Calculations on fluorine interstitial defect in amorphous In-Ga-Zn oxide of metal composition In:Ga:Zn = 2:1:1 (charge -1, as a fluoride ion, with F bonded to In at 2.14 Å, In at 2.19 Å) with r2SCAN meta-GGA (remark: a learned potential made the glass) yield a highest harmonic wavenumber of the defect's atoms, with the host held of 415 cm-1 and a Bader charge of that F of -0.80 e.